Simulation summary

* zinc oxide (ZnO), sulfur-sodium pair (S_O–Na_Zn), charge +3, atom: Na with 6 O at 2.17 to 2.51 Å, 4 Zn at 2.64 to 2.77 Å and 1 S at 2.65 Å, part of the defect: r2SCAN ΔSCF (remark: such values missed their lab check, which had only other elements) core-level Na 1s binding-energy shift (relative to Na on Zn's site at charge -1) 2.93 eV, initial-state part of the Na 1s shift (relative to Na on Zn's site at charge -1) 3.08 eV, final-state (screening) part of the Na 1s shift (relative to Na on Zn's site at charge -1) -0.15 eV
* α-quartz silica, sodium-boron pair (Na_i–B_Si), charge 0, atom: Na with 6 O at 2.14 to 2.54 Å and 1 B at 2.64 Å, part of the defect: r2SCAN ΔSCF (remark: such values missed their lab check, which had only other elements) core-level Na 1s binding-energy shift (relative to interstitial Na at charge +1) -1.40 eV, initial-state part of the Na 1s shift (relative to interstitial Na at charge +1) -1.36 eV, final-state (screening) part of the Na 1s shift (relative to interstitial Na at charge +1) -0.04 eV